crystal & space group & functional & density of states within about 0.4 eV of the Fermi energy [states/eV per atom] \\
\hline
WTa & P$\bar{1}$, No. 2 & vdW-DF & 0.709 \\